Computed values

Within DFT-r2SCAN, ordered In2.5Ga0.5S4 [I-4, tetragonal] (at 6 GPa) is found to have a lowest optical phonon at the zone centre (negative if imaginary) of -78.18 cm⁻¹.
GaAl2Sb3 [C2221] was studied in DFT-PBEsol, where its volume equals 29.0 Å³ per atom.